First-principles data

Task: estimate the RPBE ΔSCF on r²SCAN+rVV10 geometries result for a surface Mo atom (bonded to 2 O and 10 Mo, and to O of the adsorbate; 1.1 Å below the adsorbate-free surface's top heavy atom) beside reacted HCOOH (split into CHO2 (on Mo) and H (on O)) on Mo(110)-(2×1) with 0.5 ML of O in threefold hollow sites (at a coverage of 0.89/nm²) (remark: other products may be lower).
Answer: core-level Mo 3d5/2 binding energy (from the Fermi level, calibrated to one measured line) 228.28 eV and core-level Mo 3d5/2 binding-energy shift (relative to the substrate's own line) 0.38 eV